{"formula": "Ga6P5Sb", "sg": "P3m1", "xc": "PBEsol", "shear modulus (Hill average) [GPa]": 42.13, "Young's modulus (Hill average) [GPa]": 106.5, "elastic constant C11 [GPa]": 131.9, "elastic constant C12 [GPa]": 49.99, "elastic constant C13 [GPa]": 37.92, "elastic constant C33 [GPa]": 163.6}
{"formula": "Au4Si", "sg": "I-42m", "case": "-3% strain applied along the [110] axis", "xc": "r2SCAN", "lowest optical phonon at the zone centre (negative if imaginary) [cm⁻¹]": 28.25}
{"formula": "YTiN", "sg": "P4/nmm", "xc": "TM", "volume [Å³/atom]": 16.0}
{"formula": "SrMg2Pb2", "sg": "I4/mmm", "xc": "optB86b-vdW", "remark": "doubtful", "density of states within about 0.2 eV of the Fermi level [states/eV per atom]": 0.443}